Computed values

With MACE-MPA-0 (machine-learned potential), we obtain for Ba2BiSbO6 in R-3 (remark: doubtful: the cell is unstable against strain in DFT) a stiffness matrix element C44 of 49.08 GPa, an isotropic Poisson ratio (VRH) of 0.338, a longitudinal wave velocity of the polycrystalline aggregate of 5.012 km s⁻¹, a vt (polycrystal) of 2.481 km s⁻¹ and an elastic Debye temperature θD of 326.9 K.
With revPBE0, we obtain for Rb2K2AuBr2Cl in P2/m, No. 10 a calculated lowest direct band-gap energy E_dir of 4.577 eV.
With rVV10, we obtain for WVS2Se2 in P-6m2, No. 187 a magnetic moment per atom of 0.13 μB/atom.
Calculations on SiS2 in C2, No. 5 with HSE yield a calculated lowest direct band-gap energy E_dir of 4.298 eV.
With r2SCAN+D3(BJ), we obtain for Hf2NbS5Te in Cm, No. 8 (-0.5% strain applied along the [100] axis) an a of 18.56 Å, a b-axis length of 3.573 Å, a cell length c of 6.149 Å, a calculated density of 6.011 g/cm³, an average nearest-neighbor distance ⟨dNN⟩ of 2.533 Å and a d_min(S–first shell) of 2.481 Å.
With PET-MAD-S 1.6 (machine-learned potential), we obtain for AgCdAlTe3 in Cm, No. 8 a bulk modulus B of 43 GPa.
With r²SCAN, we obtain for Cs2CrOBr5 in I4mm, No. 107 a magnetic moment per atom of 0.11 μB/atom.
With SevenNet-0 (machine-learned potential), we obtain for Si5Ge3Sn2 in Cm, No. 8 (-1.5% strain applied along the [001] axis) a mean atomic volume of 23.8 Å³/atom.
Calculations on Nb5Ir in Cmmm, No. 65 (under an applied pressure of 8 GPa) with MS2 yield a mean density of states in a window of roughly ±0.2 eV centred on EF of 0.565 states/eV per atom.
With r²SCAN, we obtain for MnIr3 in I4/mmm, No. 139 (120° spin spiral) a magnetic moment per atom of 0.00 μB/atom.
With r²SCAN, we obtain for GaInAl2N4 in C2/m a calculated lowest direct band-gap energy E_dir of 2.799 eV.
Calculations on ScB2YN4 in Pmm2, No. 25 with SOGGA yield a mean atomic volume of 10.1 Å³/atom.
With rev-vdW-DF2, we obtain for HfZrO4 in P-4m2, No. 115 ((001)-plane biaxial strain: +2.4%) (remark: doubtful) a hole conductivity effective mass (directional harmonic mean) of 1.354 m₀.
Calculations on VMo3B4 in Cmc21 (Cmc21 order with 50% unlike pairs) with r2SCAN+SOC yield a mean density of states in a window of roughly ±0.4 eV centred on EF of 0.492 states/eV per atom.
Calculations on Ti7Ni6 in R-3m, No. 166 with BEEF-vdW yield a mean density of states in a window of roughly ±0.4 eV centred on EF of 1.254 states/eV per atom.
With HSE, we obtain for InAl3N2P2 in P3m1, No. 156 (remark: doubtful: it includes the strain energy of another functional's geometry) a formation energy per atom of -0.50 eV per atom.
With PET-OMAD-S (machine-learned potential), we obtain for Rb2SrCdSb2 in P-4m2 a stiffness matrix element C44 of 7.58 GPa, an isotropic Poisson ratio (VRH) of 0.278, a longitudinal wave velocity of the polycrystalline aggregate of 2.686 km s⁻¹, a vt (polycrystal) of 1.490 km s⁻¹ and an elastic Debye temperature θD of 147.7 K.
Calculations on MgZnS2 in P-4m2, No. 115 ((001)-plane biaxial strain: -0.75%) with G0W0+BSE yield a refractive index at 589 nm including excitonic effects of 2.262.
With SevenNet-0 (machine-learned potential), we obtain for Cs2Zn2BiP in P-6m2 (remark: without LO-TO splitting) an ω_max(Γ) of 203 1/cm.
With rVV10, we obtain for C6H16B2Cl4N2 in P-1, No. 2 ((001)-plane biaxial strain: +1.5%) a mean atomic volume of 9.9 Å³/atom.
Calculations on LuOH in F-43m, No. 216 with PBEsol+D3(BJ) yield a bulk modulus B of 151 GPa.
Calculations on YRhH6 in R-3m with HSE yield a calculated band gap of 1.91 eV.
With r²SCAN, we obtain for CaMnAl6 in P4/mmm, No. 123 (remark: doubtful; without LO-TO splitting) an ω_max(Γ) of 385 1/cm.
Calculations on Ga4Al3NSb6 in R3m, No. 160 with r²SCAN yield a mean density of states in a window of roughly ±0.4 eV centred on EF of 0.077 states/eV per atom.